* bixbyite In₂O₃ (space group Ia3̄, no. 206): DFT (PBEsol) O–In distance (4th nearest In atom) 2.23 Å, bond-stretching force constant k between O and its 4th closest In atom 3.3 eV/Å²
* zinc-blende InP (space group F-43m), O on P's site, charge -1: r2SCAN meta-GGA interatomic separation r(O-In) for the 4 In atoms closest to O 2.28 Å, O–In stretching force constant for the 4 nearest In neighbors 3.8 eV/Å²